{"compound": "Zn4SbP3Br4", "space_group": "Cm, No. 8", "method": "r²SCAN+D3(BJ)", "electron effective mass [m_0]": 0.29}
{"compound": "Y2CBrCl", "space_group": "Cm, No. 8", "system": "Cm order", "method": "GLLB-SC", "remark": "doubtful", "electron effective mass [m_0]": 0.62}
{"compound": "zinc-blende CdS", "space_group": "F-43m", "method": "hybrid DFT (HSE06)", "electron effective mass [m_0]": 0.17, "observed": "CdS (P63mc): electron mass = 0.2 m_e (300 K)"}
{"compound": "Ga2Se2S", "space_group": "Cm, No. 8", "system": "on the lattice of Sb2Se2S", "method": "rev-vdW-DF2", "remark": "doubtful: the gap is so narrow that the bands may be inverted", "electron effective mass [m_0]": 0.08}
{"compound": "Rb2LaSbTe3S", "space_group": "Pm, No. 6", "method": "DFT (PBEsol)", "remark": "doubtful", "electron effective mass [m_0]": 0.23}
{"compound": "GdAgOTe", "space_group": "P4/nmm, No. 129", "method": "DFT (r2SCAN)", "remark": "doubtful", "electron effective mass [m_0]": 1.16}
{"compound": "post-perovskite MgGeO3", "space_group": "Cmcm", "system": "at 4 GPa", "method": "DFT (r2SCAN)", "electron effective mass [m_0]": 0.32}
{"compound": "K2SiBr6", "space_group": "I4/m, No. 87", "method": "HSEsol", "electron effective mass [m_0]": 0.49}
{"compound": "Zn5S4Te", "space_group": "I-4, No. 82", "method": "DFT-LDA", "electron effective mass [m_0]": 0.15}
{"compound": "MgAl2SiO6", "space_group": "R-3", "method": "hybrid DFT (HSE06)", "electron effective mass [m_0]": 0.39}
{"compound": "perovskite KZnF3", "space_group": "Pm-3m, No. 221", "system": "+2.4% biaxial strain in the (110) plane, other dimensions held", "method": "DFT (PBEsol)", "electron effective mass [m_0]": 0.43}
{"compound": "Mo3WS8 (molybdenum tungsten sulfide)", "space_group": "Imm2, No. 44", "method": "GFN1-xTB (tight binding)", "electron effective mass [m_0]": 0.79}
{"compound": "Zn3InAlS6 (zinc indium aluminum sulfide)", "space_group": "R3, No. 146", "method": "hybrid DFT (HSE06)", "electron effective mass [m_0]": 0.25}
{"compound": "CHF3", "space_group": "P63, No. 173", "system": "at 3 GPa", "method": "HSE06+D3", "electron effective mass [m_0]": 3.65}
{"compound": "CsKNa2Mg4P4", "space_group": "I4mm, No. 107", "method": "hybrid DFT (HSE06)", "electron effective mass [m_0]": 0.22}
{"compound": "Mg3Al2SiO8", "space_group": "Cm, No. 8", "system": "-0.5% biaxial strain in the (010) plane", "method": "DFT (r2SCAN)", "electron effective mass [m_0]": 0.38}
{"compound": "NaAg2AlF6 (sodium silver aluminum fluoride)", "space_group": "Fm-3m, No. 225", "system": "at 3 GPa", "method": "GLLB-SC", "electron effective mass [m_0]": 0.55}
{"compound": "CaTiO3", "space_group": "P4/mbm", "method": "TASK", "electron effective mass [m_0]": 0.66}
{"compound": "tetragonal BiOBr", "space_group": "P4/nmm", "method": "DFT-LDA", "electron effective mass [m_0]": 0.35}
{"compound": "CaIn2SrCl6", "space_group": "R3", "method": "AM05", "electron effective mass [m_0]": 0.88}
{"compound": "MgTl2CdF6 (magnesium thallium cadmium fluoride)", "space_group": "P4/mmm, No. 123", "method": "hybrid DFT (HSE06)", "electron effective mass [m_0]": 0.47}
{"compound": "CuAlS2 (copper aluminum sulfide)", "space_group": "P42/m, No. 84", "system": "on the lattice of CuAlSe2", "method": "DFT (r2SCAN)", "electron effective mass [m_0]": 0.83, "observed": "unstrained CuAlS2 (I-42d): electron mass = 0.12 m_e (single crystal, exciton reflectivity analysis)"}
{"compound": "C10H16N2O2", "space_group": "P-1, No. 2", "system": "at 1 GPa", "method": "r²SCAN+D3(BJ)", "remark": "doubtful", "electron effective mass [m_0]": 2.03}
{"compound": "Zr2PtS6 (zirconium platinum sulfide)", "space_group": "C2/m, No. 12", "system": "at 6 GPa", "method": "r²SCAN+D3(BJ)", "remark": "doubtful", "electron effective mass [m_0]": 1.28}